Simulation summary

At the GGA-PBEsol level, ordered BaS$_{0.25}$Se$_{0.75}$ (Cmmm) (biaxial ε$_{∥}$ = +1.2%, (100) plane) shows a strain energy per atom of 2.340 meV/atom and a direction-averaged in-plane stress σ$_{ip}$ (positive for tension) of 0.898 GPa. According to GGA-PBEsol, NaLiCdTiO$_{4}$ (I-4) (biaxial ε$_{∥}$ = +3%, (001) plane) has a strain energy per atom of 3.012 meV/atom and a direction-averaged in-plane stress σ$_{ip}$ (positive for tension) of 1.194 GPa. At the r2SCAN+D3(BJ) level, ZrSe$_{3}$ (P2$_{1}$/m) (uniaxial strain ∥ [010]: +2%) shows a strain energy per atom of 3.581 meV/atom and a longitudinal stress in uniaxial tension (+) or compression (−) of 2.363 GPa. At the r²SCAN level, FeSi (Pm-3m) (+2% biaxial strain in the (110) plane) shows a strain energy per atom of 10.91 meV/atom and a direction-averaged in-plane stress σ$_{ip}$ (positive for tension) of 8.329 GPa. According to HSE12, LuCoC$_{2}$ (Amm2) (+0.75% shear, axes [001] and [010]) has a strain energy per atom of 0.333 meV/atom and a shear stress of 1.256 GPa. At the LAK level, MgO (uniaxial strain ∥ [001]: -1%) shows a strain energy per atom of 0.880 meV/atom and a longitudinal stress in uniaxial tension (+) or compression (−) of -2.864 GPa. At the PET-OMAD-S (machine-learned potential) level, Sr$_{2}$AlNbO$_{6}$ (Fm-3m) (biaxial ε$_{∥}$ = +1%, (111) plane) shows a strain energy per atom of 2.583 meV/atom and a direction-averaged in-plane stress σ$_{ip}$ (positive for tension) of 3.494 GPa. According to WC, GaB$_{2}$P$_{3}$ (P3m1) (biaxial ε$_{∥}$ = -0.8%, (0001) plane) has a strain energy per atom of 1.015 meV/atom. According to GGA-PBEsol, ordered In$_{0.5}$Al$_{0.5}$P (I-42d) (biaxial ε$_{∥}$ = +1.5%, (001) plane) has a strain energy per atom of 3.117 meV/atom and a direction-averaged in-plane stress σ$_{ip}$ (positive for tension) of 1.525 GPa. According to PET-OMat-S (machine-learned potential), MgZnS2 (Pna21) (-0.5% biaxial strain in the (001) plane) has a strain energy per atom of 0.375 meV/atom and a direction-averaged in-plane stress σ$_{ip}$ (positive for tension) of -0.561 GPa. According to rVV10, SeTe$_{2}$ (P1) (biaxial ε$_{∥}$ = -1%, (001) plane) has a strain energy per atom of 1.745 meV/atom and a direction-averaged in-plane stress σ$_{ip}$ (positive for tension) of -0.889 GPa. According to SevenNet-l3i5 (machine-learned potential), InTe (Fm-3m) (+3% shear, axes [001] and [110]) has a strain energy per atom of 1.070 meV/atom and a shear stress of 0.368 GPa. At the SevenNet-l3i5 (machine-learned potential) level, Hf$_{5}$Cd (P4/mmm) (uniaxial strain ∥ [100]: +1%) shows a strain energy per atom of 0.401 meV/atom and a longitudinal stress in uniaxial tension (+) or compression (−) of 0.562 GPa. At the GGA-PBEsol level, rhombohedral InGaAl2N4 (R-3m, #166) (-3% uniaxial strain along [0001], other dimensions held) shows a strain energy per atom of 14.93 meV/atom and a longitudinal stress in uniaxial tension (+) or compression (−) of -16.55 GPa. At the optB88-vdW level, Sr$_{2}$Bi$_{2}$O$_{7}$ (Imma) (uniaxial strain ∥ [001]: -1.6%) shows a strain energy per atom of 1.897 meV/atom and a longitudinal stress in uniaxial tension (+) or compression (−) of -2.378 GPa. According to PET-OMat-S (machine-learned potential), Be2STe (I-42d) (+3.6% biaxial strain in the (001) plane, other dimensions held) has a strain energy per atom of 22.17 meV/atom and a direction-averaged in-plane stress σ$_{ip}$ (positive for tension) of 5.052 GPa. According to GGA-PBEsol, CsRb2Ir3S6 (Cm) (+2% biaxial strain in the (001) plane) has a strain energy per atom of 9.666 meV/atom and a direction-averaged in-plane stress σ$_{ip}$ (positive for tension) of 3.594 GPa. At the rev-vdW-DF2 level, ZnAl$_{2}$SnO$_{6}$ (P-3m1) (+2.4% (0001) biaxial strain, out-of-plane dimension fixed) shows a strain energy per atom of 14.58 meV/atom and a direction-averaged in-plane stress σ$_{ip}$ (positive for tension) of 8.505 GPa. According to rigid-ion Morse (force field), Ba$_{2}$Sn$_{3}$O$_{8}$ (C2/m) (+1.5% (001) biaxial strain, out-of-plane dimension fixed) has a strain energy per atom of 4.243 meV/atom and a direction-averaged in-plane stress σ$_{ip}$ (positive for tension) of 2.674 GPa. At the r²SCAN level, Hg$_{2}$Zn$_{3}$S$_{2}$Te$_{3}$ (R3m) (biaxial ε$_{∥}$ = +1%, (10-10) plane) shows a strain energy per atom of 1.387 meV/atom and a direction-averaged in-plane stress σ$_{ip}$ (positive for tension) of 0.821 GPa. At the revTPSS level, Ba2BeN2 (I4/mmm) (+1.5% uniaxial strain along [100]) shows a strain energy per atom of 1.152 meV/atom and a longitudinal stress in uniaxial tension (+) or compression (−) of 1.236 GPa. At the r²SCAN level, ZrPtGe (F-43m) (biaxial ε$_{∥}$ = -3%, (001) plane) shows a strain energy per atom of 24.28 meV/atom and a direction-averaged in-plane stress σ$_{ip}$ (positive for tension) of -6.648 GPa. According to rVV10, InGa$_{3}$Te$_{2}$Se$_{2}$ (R3m) (+1% (0001) biaxial strain, out-of-plane dimension fixed) has a strain energy per atom of 1.554 meV/atom and a direction-averaged in-plane stress σ$_{ip}$ (positive for tension) of 0.819 GPa. According to SOGGA, Rb$_{4}$HClBr$_{2}$ (P2/m) (uniaxial strain ∥ [001]: -3%) has a strain energy per atom of 1.538 meV/atom and a longitudinal stress in uniaxial tension (+) or compression (−) of -0.431 GPa.